crystal & system & theory & effective CN of Gd & average bond length of Gd [Å] & effective CN of Zr & average bond length of Zr [Å] & effective CN of O & average bond length of O [Å] \\
\hline
P42/nmc-phase ZrO$_2$ whose cation sites are 6.25% Gd and whose O sites are 1.56% vacant, the vacancies compensating the dopant & clamped to the polar phase's (111) plane at -2% biaxial strain, in its own lowest orientation, one quasi-random Zr30Gd2O63 cell & r²SCAN+rVV10 & 7.8 & 2.337 & 6.7 & 2.150 & 3.4 & 2.159 \\